Simulation summary

Calculations on Zr substituting for Bi in Ca2BiAsO6 [Cmc21] (1 in 4) with HSE06 hybrid DFT yield an a of 8.937 Å, a lattice parameter b of 11.66 Å, a lattice parameter c of 5.547 Å, a ⟨d⟩ from the doped site to its 4 NNs of 2.065 Å and a ΔV_atom/V_atom of -3.086 %. Calculations on GaLaSe2 [Pmc21] with r2SCAN meta-GGA yield an a of 4.254 Å, a lattice parameter b of 5.870 Å and a lattice parameter c of 8.014 Å. Calculations on the point defect Sb_P in V5P3 [P63/mcm] (1 of 12 replaced) with r2SCAN meta-GGA yield an a of 6.982 Å, a lattice parameter c of 4.819 Å, a ⟨d⟩ from the doped site to its 11 NNs of 2.664 Å and a ΔV_atom/V_atom of 3.056 %. Calculations on the point defect Sb_Ni (site 2 of 2) in Ni4CaO8 [R-3m] (1 of 8 replaced) with DFT (PBEsol) yield an a of 5.766 Å, a lattice parameter c of 16.54 Å, a ⟨d⟩ from the doped site to its 6 NNs of 1.996 Å and a ΔV_atom/V_atom of 4.088 %. With r2SCAN meta-GGA, we obtain for Sc substituting for Hf in HfMoGe [P31m] (1 in 9) an a of 7.136 Å, a lattice parameter c of 3.494 Å, a ⟨d⟩ from the doped site to its 11 NNs of 2.931 Å and a ΔV_atom/V_atom of 0.174 %. Calculations on the point defect Os_Fe (13-fold site) in Fe2Si [P-62m] (1 of 18 replaced) with r2SCAN meta-GGA yield an a of 6.401 Å, a lattice parameter c of 2.962 Å, a ⟨d⟩ from the doped site to its 13 NNs of 2.666 Å and a ΔV_atom/V_atom of 1.334 %. Calculations on MgPbSn2Te4 [P2/m] with r2SCAN meta-GGA yield an a of 7.718 Å, a lattice parameter b of 4.479 Å and a lattice parameter c of 7.771 Å. With HSE06 hybrid DFT, we obtain for the point defect As_S (site 1 of 4) in CoLi2GeS4 [Pc] (1 of 16 replaced) an a of 6.306 Å, a lattice parameter b of 6.543 Å, a lattice parameter c of 10.09 Å, a ⟨d⟩ from the doped site to its 4 NNs of 2.515 Å and a ΔV_atom/V_atom of 1.342 %. With r2SCAN meta-GGA, we obtain for the point defect Sb_Bi in BiNiLa [P63/mmc] (1 of 12 replaced) an a of 4.503 Å, a lattice parameter c of 17.06 Å, a ⟨d⟩ from the doped site to its 3 NNs of 2.525 Å and a ΔV_atom/V_atom of -0.395 %. With DFT (PBEsol), we obtain for a slab cut parallel to the (001) plane of Ga2Ni2Sr (approximately 9 Å thick, indexed in the unit cell of the ordered structure) an a of 5.601 Å, a lattice parameter b of 10.34 Å, an average nearest-neighbor distance of 2.458 Å and a thickness d from the bottommost to the topmost atom of 8.373 Å. Calculations on PdCo2Sn4 [P-1] with r2SCAN meta-GGA yield an a of 4.115 Å, a lattice parameter b of 5.163 Å, a lattice parameter c of 6.605 Å, a density ρ of 8.954 g/cm3, an average nearest-neighbor distance of 2.620 Å and a mean Co–neighbor distance (10 nearest neighbors) of 2.673 Å. With r2SCAN meta-GGA, we obtain for the point defect As_Ge in PtPdGe [P63mc] (1 of 12 replaced) an a of 4.098 Å, a lattice parameter c of 6.602 Å, a ⟨d⟩ from the doped site to its 7 NNs of 2.517 Å and a ΔV_atom/V_atom of 0.148 %.